Calculated properties

| crystal | symmetry | case | functional | remark | surface energy per unit area [J m⁻²] |
|---|---|---|---|---|---|
| ZnBe$_{4}$Se$_{5}$ (101) | #119 | - | DFT-r2SCAN | - | 0.63 |
| YAlB$_{4}$ (001) | #65 | - | DFT-r2SCAN | - | 1.96 |
| LiVO$_{3}$ (110) | #14 | - | DFT-r2SCAN | - | 0.37 |
| MgAl$_{3}$NOF$_{12}$ (110) | #8 | - | r²SCAN+rVV10 | may be polar | 1.15 |
| KYHf3CN4 | P63mc | (0001) surface | DFT-r2SCAN | may be polar | 0.80 |
| spinel ZnIn$_{2}$O$_{4}$ (100) | #227 | - | DFT-r2SCAN | may be polar | 1.53 |
| In2GeO2N2 | Imma | (100) surface | r²SCAN+rVV10 | - | 1.30 |
| ordered Hf$_{0.5}$Ti$_{0.5}$O$_{2}$ (110) | #60 | - | DFT-r2SCAN | - | 1.10 |
| Mg$_{3}$NiO$_{4}$ (110) | #123 | - | r²SCAN+U | - | 1.11 |
| MoTe$_{3}$O$_{9}$ (001) | #4 | - | r²SCAN+rVV10 | - | 0.41 |
| NF$_{3}$ (21$\bar{3}$1) | #186 | - | r²SCAN+rVV10 | - | 0.09 |
| Gd$_{2}$O$_{3}$ (0001) | #167 | - | DFT-r2SCAN | - | 1.43 |
| Mn4FeTe5 | R-3m | (10-17) surface | DFT-r2SCAN | - | 0.47 |
| ordered RbBr$_{0.5}$Cl$_{2.5}$ (001) | #31 | - | r²SCAN+rVV10 | - | 0.22 |
| YSbO4 | P2/c | (11-1) surface | DFT-r2SCAN | - | 0.96 |
| In$_{2}$Ge$_{3}$SiS$_{2}$ (11$\bar{2}$0) | #156 | - | r²SCAN+rVV10 | - | 1.08 |
| TlAu3S2 | P-3m1 | (01-11) surface | DFT-PBEsol | - | 0.18 |
| BeAlCrSe$_{4}$ (103) | #74 | - | DFT-PBEsol | may be polar | 0.69 |
| Sn6ON7 | R3m | (0001) surface | DFT-r2SCAN | - | 1.01 |
| ZrSi2 | P42/nmc | (101) surface | DFT-r2SCAN | - | 1.75 |
| Y$_{2}$MnO$_{5}$ (001) | #12 | - | DFT-PBEsol | - | 1.16 |
| MgZrRhGa (100) | #216 | - | DFT-r2SCAN | - | 1.40 |
| AlHf$_{6}$N$_{4}$ (10$\bar{1}$0) | #194 | - | DFT-r2SCAN | - | 2.43 |
| C$_{5}$H$_{8}$ON$_{2}$F$_{4}$ (22$\bar{1}$) | #15 | - | r²SCAN+rVV10 | - | 0.17 |
| PbThTe$_{3}$ (111) | #70 | - | DFT-r2SCAN | - | 0.24 |
| Mg$_{3}$ZnInAsSe$_{4}$ (11$\bar{2}$6) | #160 | - | DFT-r2SCAN | may be polar | 0.72 |
| ordered Ba$_{0.5}$Ca$_{0.5}$Hg$_{2}$ (11$\bar{2}$3) | #191 | - | DFT-r2SCAN | - | 0.60 |
| LuGaO3 | P63cm | (10-10) surface | DFT-r2SCAN | - | 1.25 |
| SrCaMn2Bi2H2 | P3m1 | (01-11) surface | DFT-r2SCAN | - | 0.52 |
| Sc$_{3}$BeB$_{3}$S (10$\bar{1}$1) | #156 | - | DFT-r2SCAN | - | 1.70 |
| Cs$_{6}$Ti$_{2}$O$_{7}$ (101) | #14 | - | DFT-r2SCAN | - | 0.23 |
| Li$_{5}$Ag$_{4}$Sb$_{3}$ (116) | #119 | - | DFT-r2SCAN | - | 0.50 |